Calculated properties

formula & case & method & remark & transition-state destabilisation relative to the clean surface, both energies referenced to the gas (positive = less stable) [eV] \\
\hline
surface reaction CH$_3$CH$_2$OH_ads → CH$_3$CH$_2$O_ads + H_ads on Mo(110) with 2.9 × 10¹⁴ cm⁻² of preadsorbed (CH$_3$)$_3$CN & simulation cell of 1.75 nm² in the surface plane & RPBE//rev-vdW-DF2 & the clean surface's cell may differ in width & 0.98 \\
the reaction (CH3)2NNH2* → N(CH3)2* + NH2* on Ru(0001) precovered with 1.3 PhEt per nm² & 1.59 nm² cell, PhEt: ethylbenzene & optB88-vdW//rev-vdW-DF2 & the same calculation in rev-vdW-DF2 missed its lab check on clean surfaces' barriers; the clean surface's cell may differ in width & 0.36 \\
the reaction Rh(cod)(Cp)* → Rh(cyclo[CH2CH2CHCHCH2CHCHCH])(Cp)* + H* on Rh(111) precovered with 7.6 CO per nm² & 1.57 nm² cell, cod: 1,5-cyclooctadiene & RPBE//rev-vdW-DF2 & the barrier may be too high, as the path starts above the reactants' lowest state & -0.27 \\